rutile vanadium dioxide (space group #136) was studied in PBEsol, where its density of states within about 0.4 eV of the Fermi level equals 0.543 states/eV per atom, its spin polarisation near the Fermi level equals 70.32 % and its largest spin moment on one atom equals 1.016 μB.

Within PBEsol, Hf substituting for Ti in TiW (space group Cmmm) (1 in 16) is found to have a density of states within about 0.4 eV of the Fermi level of 1.231 states/eV per atom.

An O-on-C substitution (O(C)) (next to 6 Mo) in ordered W0.25Mo0.75C (space group #187) (1/12 substitution) was studied in PBEsol, where its density of states within about 0.4 eV of the Fermi level equals 0.169 states/eV per atom.

A Cl-on-N substitution (Cl(N)) in Nb2CN (space group #44) (1/8 substitution) was studied in PBE, where its density of states within about 0.4 eV of the Fermi level equals 0.446 states/eV per atom.

LiMg14Zr (space group #38) was studied in PBEsol, where its density of states within about 0.4 eV of the Fermi level equals 0.488 states/eV per atom.

cubic perovskite strontium ferrate(IV) was studied in PBEsol, where its density of states within about 0.4 eV of the Fermi level equals 0.248 states/eV per atom, its spin polarisation near the Fermi level equals -34.73 % and its largest spin moment on one atom equals 2.687 μB. Experiment gives SrFeO3 (Pm-3m) an ordered moment of 2.7 μB (cubic perovskite, for Fe, 77 K, stoichiometric, helical order).

Within PBE, GeSiCSn (space group #160) is found to have a density of states within about 0.4 eV of the Fermi level of 0.061 states/eV per atom.

Within WC, Hf2Zr2CN2 (space group #160) is found to have a density of states within about 0.4 eV of the Fermi level of 0.431 states/eV per atom.

A neutral Cd-on-Pb antisite defect (Cd(Pb)) in Na2CdPb (space group #216) (32 atoms/cell) was studied in PBE, where its density of states within about 0.4 eV of the Fermi level equals 0.259 states/eV per atom.

Within SCAN, La2Pt3AuSi4 (space group #38) is found to have a density of states within about 0.4 eV of the Fermi level of 0.361 states/eV per atom.

A Ru-on-Co substitution (Ru(Co)) (next to 6 Co, 2 Ni and 4 Rh) in RhCo2Ni (space group #25) (doped with 25% ruthenium) was studied in AM05, where its density of states within about 0.4 eV of the Fermi level equals 1.381 states/eV per atom, its spin polarisation near the Fermi level equals -16.70 %, its net spin moment of the cell equals 7.79 μB and its largest spin moment on one atom equals 1.739 μB.

Within r2SCAN, Sc substituting for Hf in HfIr3 (space group Pm-3m) (1 in 8) is found to have a density of states within about 0.4 eV of the Fermi level of 0.744 states/eV per atom.